Simulation summary

1. KH₃F₄ [R3, No. 146]: DFT (r2SCAN) total (electronic + ionic) dielectric constant 4.0
2. Li₃BiSe₂Br₂ [R3̄m, No. 166]: r2SCAN+D4 total (electronic + ionic) dielectric constant 44.3
3. Li₃Sn₂Cl₇ [P1, No. 1]: r2SCAN+rVV10 total (electronic + ionic) dielectric constant 35.1
4. SnP₂S₆ [C2, No. 5]: r2SCAN+rVV10 total (electronic + ionic) dielectric constant 9.7